DFT results

Crystal; Symmetry; System; Method; Remark; Result
monoclinic HfO2; P21/c; interstitial H next to interstitial H, charge -1, spin 1/2, about Ci symmetry, nucleus: O with 4 Hf at 2.13 to 2.24 Å, 4.08 Å from the atom with the most spin, mean of 2 alike; r²SCAN on HSE06 geometries; "this charge is never the stable one; in a test radical the isotropic part was over 25% off the all-electron value"; "isotropic ¹⁷O hyperfine coupling a -3.69 MHz; axial ¹⁷O hyperfine coupling b (A∥ = a + 2b) -0.78 MHz"
LaNi2AsN; Cmcm, orthorhombic; relaxed using the r2SCAN functional, a the shortest axis and b the longest; r²SCAN + Boltzmann transport with a constant mean free path; "this method missed its lab check; a component's sign depends on the scattering that is assumed; the bands' parts of the mean Hall coefficient nearly cancel, so unequal scattering could change even its sign"; "ordinary weak-field Hall coefficient at 295 K (negative if electron-like) (field along a) 0.926 ×10⁻¹⁰ m³/C; ordinary weak-field Hall coefficient at 295 K (negative if electron-like) (field along b) -0.437 ×10⁻¹⁰ m³/C; ordinary weak-field Hall coefficient at 295 K (negative if electron-like) (field along c) -1.39 ×10⁻¹⁰ m³/C; ordinary weak-field Hall coefficient at 295 K (negative if electron-like) (averaged over directions) -0.301 ×10⁻¹⁰ m³/C"
thermal ALD of NiAl on Al/Ni-terminated NiAl(110) from Ni(CH2CHCH2)Cp, then Al(N(CH3)2)3, then H2; -; doses: 10 Pa for 2 s then 100 Pa for 10 s then 100 Pa for 10 s, with 5 s purges; a mean-field microkinetic model on rev-vdW-DF2 (worse than guessing on published processes); "this model missed its lab check; the model has no sink for the precursor's carbon, so any that stays limits growth; the cycles deposit an excess of the co-reactant's metal, off the film's composition, with solid C favoured; the co-reactant alone keeps depositing its own metal"; "net Al growth per cycle (300 °C) 170 atoms/nm²; net Ni growth per cycle (300 °C) 0.32 atoms/nm²"
added copper atom in densified amorphous SiO2; -; charge state +1, E_F at midgap, averaged over the lowest-energy site of each cell; HSE06 on r²SCAN geometries; "not checked against measurements; the glass is a bond-switching model"; solution energy (against a free Cu atom) -1.67 eV
β-Si3N4; P63/m; vacancy of N next to a vacancy of Si, charge 0, spin 1/2, on the N site with 3 Si at a mean 1.73 Å, about Cs symmetry; PBEsol on HSE06 geometries; -; "net spin on all the N atoms 0.96 electrons; net spin on all the Si atoms 0.04 electrons"
gaseous TaCl2Br; -; name: bromodichlorotantalum; CCSD(T)//ωB97X-D3(BJ); not checked against measurements; anion vertical detachment energy 1.80 eV
Si–O bond cleavage by NH3 in the low-k organosilicate cluster model Si(CH3)3-OSiH3 in aqueous solution; -; 3 additional explicit H₂O, etchant at 1 mol L⁻¹, associative reaction path; ωB97M-V/C-PCM//B3LYP-D4; "this method missed its lab check; in ωB97M-V/SMD it lies below a neighboring minimum, so is no barrier from that side"; Gibbs energy of the first transition state relative to the separated reactants (Si-N forms, 25 °C) 75.5 kJ/mol
otherwise H-covered In0.25Ga0.75N(0001); -; "reaction NH3(g) + CH3* → NH2* + CH4(g) (exchange with a surface group; the molecule's H atom bonds to the surface group's C atom, and the rest of the molecule stays on the surface) at a surface Ga atom, H on three top atoms in four, a neighbouring Ga bears H, 1.11 nm² cell"; r²SCAN+rVV10; "not checked against measurements; one random arrangement of the alloy"; "activation barrier (from the adsorbed state) 1.46 eV; transition-state energy (relative to the separated reactants) -0.31 eV; reverse barrier (from the adsorbed products) 0.40 eV"
reaction RhCp(CO)2* + O* → Rh(CO)2* + cyclo[CH(O)CHCHCHCH]* on Rh(111); -; -; harmonic transition-state theory on r²SCAN+rVV10//rev-vdW-DF2; "the same calculation in rev-vdW-DF2 missed its lab check on barriers; only an estimate, as no saddle converged; the slab's lower magnetic state isn't used"; "log10 of the forward rate constant in s⁻¹ (200 °C, per site at unit coverages) -6.8; log10 of the forward rate constant in s⁻¹ (300 °C, per site at unit coverages) -3.5; log10 of the forward rate constant in s⁻¹ (400 °C, per site at unit coverages) -1.1; log10 of the backward rate constant in s⁻¹ (300 °C, per site at unit coverages) -1.8"
the reaction CH2NH2* → CHNH2* + H* on N-terminated ε-TaN(10-11); -; -; r²SCAN+rVV10//rev-vdW-DF2; the same calculation in rev-vdW-DF2 missed its lab check; activation barrier from the adsorbed reactant 0.85 eV
amorphous ternary oxide containing indium and gallium in a mole ratio of 1 to 2; -; "metal with a share of the trapped electrons at interstitial H (charge -1; with two electrons trapped on metals)"; HSE06 on r²SCAN geometries; "such values missed their lab check, which had only other elements; a learned potential made the glass; some sites may ionize in a larger cell; most sites include a lasting rearrangement of the glass; most sites are probably less stable than at charge +1"; "size of the quadrupole coupling C_Q of ¹¹⁵In (mean over 12 sites where that is In) 293 MHz; size of the quadrupole coupling C_Q of ¹¹⁵In (lowest of 12 sites where that is In) 156 MHz; size of the quadrupole coupling C_Q of ¹¹⁵In (highest of 12 sites where that is In) 453 MHz; scatter (1σ) of the size of the quadrupole coupling C_Q of ¹¹⁵In (over 12 sites where that is In) 78 MHz; size of the quadrupole coupling C_Q of ¹¹⁵In (mean over the 3 sites where it's bonded to 3 O) 387 MHz; size of the quadrupole coupling C_Q of ¹¹⁵In (mean over the 5 sites where it's bonded to 4 O) 294 MHz"
the transition state of the gas-phase reaction MoCl5 + SiH(OSiH3)3 → MoHCl4 + SiCl(OSiH3)3; -; "doublet path; second reactant: a molecular model of a hydride; surface modeled: silica"; ωB97X-D3(BJ); -; "magnitude of the imaginary frequency 120 cm-1; Mo-Si distance (additional bond between the two reactants) 3.15 Å; Mo-Si Mayer bond order (additional bond between the two reactants) 0.21; total Hirshfeld charge on the first reactant's atoms 0.05 e; net spin population on the first reactant's atoms 1.01"
subsurface oxygen occupying an interstitial position in Cu(111); -; most favorable subsurface site in the top 2.15 Å for the most weakly adsorbed atom at a coverage of 5.9 O atoms per nm² (3 per supercell), the rest left on the surface; RPBE on rescaled rev-vdW-DF2 geometries; "the same calculation in rev-vdW-DF2 missed its lab check on pure metals; a host atom moved far off its site"; energy relative to O on the surface 0.97 eV
isolated Ba⁰–Ta⁰ atom pair; -; lowest state identified, atoms colliding head-on, vs. initial relative kinetic energy; scalar-relativistic Hartree-Fock; "not checked against measurements; lacks spin-orbit coupling, which matters here"; "distance of closest approach (at 1 eV) 2.432 Å; distance of closest approach (at 3 eV) 2.194 Å; distance of closest approach (at 10 eV) 1.889 Å; distance of closest approach (at 30 eV) 1.606 Å; distance of closest approach (at 100 eV) 1.293 Å"
isolated Tc⁰–Tl⁰ atom pair; -; lowest state identified, spin-unrestricted SCF; scalar-relativistic MP2; unlike r2SCAN's; "net number of unpaired spins (1.1 Å apart) 0.00; net number of unpaired spins (1.5 Å apart) 0.00; net number of unpaired spins (1.8 Å apart) 2"
isolated P⁰–Lu⁰ atom pair; -; lowest-lying state found, rV(r)/(Z_1Z_2) in atomic units; scalar-relativistic r²SCAN; not checked against measurements; "screening function (0.6 Å apart) 0.0320; screening function (0.7 Å apart) 0.0219; screening function (0.8 Å apart) 0.0155; screening function (0.9 Å apart) 0.0110; screening function (1 Å apart) 0.00774; screening function (1.1 Å apart) 0.00538"
the gas-phase dissociative ionization e⁻ + InH2I → InH2 + I⁺ + 2 e⁻; -; -; r²SCAN-D4//ωB97X-D3(BJ); not checked against measurements; thermochemical threshold energy at 0 K 13.41 eV
GaAs(110), with one OH on each top Ga and one H on each top As; -; "etch step *Ga + *AsH2 + HF(g) → *Ga-F + AsH3(g) (HF turning AsH2 into AsH3; once the site has reacted with 1 HF), 1.35 nm² surface cell"; HSE06-D3(BJ)//r²SCAN+rVV10; "not checked against measurements; a surface atom is also pulled from its site; includes a rearrangement after desorption; the surface is metastable, as it has a lower form"; desorption energy of the gaseous product -0.24 eV
wurtzite aluminum nitride; P6_3mc, hexagonal; Ru atom occupying an Al lattice site; r²SCAN with HSE06 band edges; -; "zero phonon line (hole capture at charge 0) 2.93 eV; relaxation energy (hole capture at charge 0) 0.71 eV; mean phonon energy (hole capture at charge 0) 79 meV; lower bound on the Huang Rhys factor (hole capture at charge 0) 9.1; classical barrier to nonradiative capture (hole capture at charge 0) 1.72 eV; emission width at 300 K (hole capture at charge 0) 0.59 eV"
cubic strontium titanate; -; W atom occupying a Ti lattice site; HSE; a further charge may be stable; "highest stable charge 2 e; lowest stable charge 0.00 e"
amorphous MoO3 with 4.1 OH/nm² (model of the native oxide on Mo); -; reaction MoF6 → MoF5* + F* (with one of the surface's OH pulled off it and onto the Mo, so that the unit has no bond to the surface), 1.46 nm² supercell; r²SCAN+rVV10; "not checked against measurements; a product has no bond to the surface, and might desorb; one patch of a glass that a learned potential made"; reaction energy (from the separated reactants to the adsorbed products) -0.68 eV
dimer-reconstructed Si(100)-(2×1) surface with each dimer atom capped by one F; -; "etch step (*Ge)2SiF2 → the surface without it + SiF2(g) (SiF2 leaving; once the site has reacted with 1 F2; Ge in place of three of the site's Si neighbours), 1.18 nm² surface cell"; RPBE//r²SCAN+rVV10; r2SCAN+rVV10 missed its lab check on desorption; "reaction energy (to the separated products) 1.50 eV; desorption energy of the gaseous product -0.13 eV"
amorphous SiO2 with 4.1 OH per nm²; -; reaction O-H* + SiH3Cl → O-SiH2Cl* + H2, 1.45 nm² cell; r²SCAN+rVV10; "one patch of a glass that a learned potential made; the slab has a lower form"; "length of the new Si-O bond in the product 1.64 Å; length of the new H-O bond in the product 0.96 Å"
bare Mo(110); -; inhibitor layer of trimethoxy(propyl)silane (bound by Si(nPr)(OMe)3 → SiC5H13O2* + CH2O* + ½ H2), 1.54 nm² cell; r²SCAN+rVV10; "this method missed its lab check on layers' densities and losses; the first product reacted further"; saturation coverage (until sites run out or further molecules gain over 1.5 eV less than the first) 2.0 molecules per nm²
Co(CH3CH(CH2)CH3)Cl adsorbed on Al/Co-terminated CoAl(110); -; -; rev-vdW-DF2; the program warned about an electronic state; "net Bader charge on the adsorbate -1.18 e; work function change on adsorption (one adsorbate per 0.91 nm²) -0.50 eV; highest harmonic wavenumber of the adsorbate 3008 cm-1"
GaEt3 adsorbed on bare β-Ga2O3(010); -; coverage 0.73 per nm², intact; ωB97M-V//r²SCAN+rVV10; "not checked against measurements; the surface is metastable, as it has a lower form; at best metastable, as a reacted form is lower in r2SCAN+rVV10"; adsorption energy (negative if bound) -2.18 eV
a free-standing (001) film of 6 cation layers cut from tetragonal (P42/nmc) ZrO2; -; indexed on a 3.6 × 3.6 × 5.2 Å cell, with 1 × (O replaced by NH) on each face per 26 Å² cell; r²SCAN+rVV10; not checked against measurements; "surface energy (mean of both faces, relative to the crystal and free NH3 and H2O at 0 K) 2.32 J/m²; energy relative to the bulk monoclinic (P21/c) phase and free NH3 and H2O at 0 K 684.1 meV per cation; energy of the crystal that it was cut from relative to the bulk monoclinic (P21/c) phase 60.9 meV per cation; energy change from the bare film (per O replaced by NH, taking up NH3 and giving off H2O, negative if favorable) 1.080 eV"
CO on the Co/Si-terminated (110) surface of CoSi2; -; -; detailed balance with unit sticking on optB88-vdW//rev-vdW-DF2; the same calculation in rev-vdW-DF2 missed its lab check on binding energies; "log10 of the desorption rate constant in s⁻¹ (200 °C) -1.7; log10 of the desorption rate constant in s⁻¹ (300 °C) 1.3; log10 of the desorption rate constant in s⁻¹ (400 °C) 3.4"
amorphous InGaZnO4 generated with a cooling rate of 270 K/ps; -; "Ga atom (neighbours O at 1.88, 1.88, 1.98 and 1.99 Å; H at 1.80 Å; nearest metal In at 2.99 Å; 1.8 Å from the defect) at an O vacancy holding one H (charge +1; as H on metal; the missing O was bonded to 1 In, 1 Ga and 1 Zn; nearest metals Ga at 2.0 Å, In at 2.1 Å, Zn at 2.7 Å, In at 3.1 Å and Ga at 3.4 Å)"; r²SCAN ΔSCF; "not checked against measurements; a learned potential made the glass; without the cell's charged background, about 0.2 eV higher per unit of positive charge"; core-level Ga 2p binding-energy shift (relative to its element's mean in the defect-free film) 0.02 eV
zincblende silicon carbide; -; Si interstitial, 3C polytype, charge +1, spin 1/2, about Cs symmetry, nucleus: Si with 4 C at 1.85 to 1.97 Å and 1 Si at 2.48 Å, 2.48 Å from the atom with the most spin, mean of 2 alike; HSE; "this charge is never the stable one; the state is in doubt"; "net spin on the atom (in its Voronoi cell) 0.040 electrons; net s spin on the atom (in its PAW sphere) 0.003 electrons; net p spin on the atom (in its PAW sphere) -0.002 electrons; net d spin on the atom (in its PAW sphere) 0.016 electrons"
atomic carbon on the aluminum-terminated (001) facet of the CuAl2 θ phase (one adatom per cell); -; periodic surface cell of 144 Å²; r²SCAN + Boltzmann transport; this method missed its lab check on pure metals; "diffuseness 1 - p of electron scattering (share of drift momentum lost, 0 if specular) 0.500; added resistivity times thickness per surface of a thick film 9.96 μΩ cm nm; diffuse-scattering cross-section per defect 46.1 Å²; rise in resistivity times thickness over the clean surface's, scaled to one defect per nm² 9.18 μΩ cm nm"
2H-molybdenum diselenide; P6_3/mmc, hexagonal; Cl atom occupying a Se lattice site; r²SCAN+rVV10 with HSE06 band edges; "not converged with the cell's size; such peaks were too low in GaN; this method missed its lab check on levels"; emission peak if radiative (hole capture at charge 0) 0.94 eV